CoScBN (P4/nmm, no. 129) was studied in PBEsol+DMFT, where its max. long-lived d moment (PM state) equals 0.131 Bohr magnetons and its highest instantaneous on-site magnetic moment of the d electrons equals 1.411 Bohr magnetons.
Within r²SCAN, a Fe$_\text{Al}$ center in gamma titanium aluminide (25% Fe-doped) is found to have a spin polarisation of the electronic states near the Fermi level of 17.51 %, a net spin magnetisation per cell of 1.252 Bohr magnetons and a maximum local spin moment of 2.570 Bohr magnetons.
NbTe$_{2}$ (niobium ditelluride) (Cm, no. 8) was studied in HSE06+D3(BJ), where its mean density of states in a window of roughly ±0.4 eV centred on E$_{F}$ equals 0.600 states/eV per atom.
A Vac$_\text{Ge}^{×}$ center (next to 1 C) in Ge$_{3}$Si$_{8}$C (Cm, no. 8) (36-atom host supercell, chemical potentials taken from the elemental phases) was studied in TM (remark: doubtful: it includes the strain energy of another functional's geometry), where its defect formation enthalpy ΔH$_{f}$ equals 1.0 eV.
Within r2SCAN+rVV10, Ge substituting for O (next to 4 La) in La2Zr2O7 (Fd-3m) (1 in 28) is found to have a theoretical max. energy gap near E$_{F}$ of 2.367 eV and a theoretical HOMO-LUMO energy gap ΔE$_{HL}$ of 1.625 eV.
Within optB88-vdW, a Vac$_\text{As}^{×}$ center in Ga$_{2}$InN$_{2}$As (P3m1, no. 156) (24-atom host supercell, chemical potentials taken from the elemental phases) (remark: doubtful: it includes the strain energy of another functional's geometry) is found to have a defect formation enthalpy ΔH$_{f}$ of 1.0 eV.
A neutral B vacancy in Fe2PdAl2B2 (Cmmm) (35-atom cell) was studied in HISS, where its mean density of states in a window of roughly ±0.4 eV centred on E$_{F}$ equals 0.182 states/eV per atom, its spin polarisation of the electronic states near the Fermi level equals 7.31 % and its maximum local spin moment equals 2.124 Bohr magnetons.
A neutral Cd vacancy (site 3 of 3) in Cd5ZnS6 (R3) (24-atom cell) was studied in GAM (remark: doubtful: the moment doesn't fit the electron count, so bands are partly filled on this k-mesh), where its theoretical max. energy gap near E$_{F}$ equals 1.603 eV and its theoretical HOMO-LUMO energy gap ΔE$_{HL}$ equals 0.000 eV.